We ran r²SCAN on quadruple perovskite LaCu3Cr4O12 and found that its net spin moment is 0.00 μ_B/atom.
We ran r2SCAN+U on SrFe3O4 [Pm-3n] and found that its average volume per atom is 12.4 A^3/atom.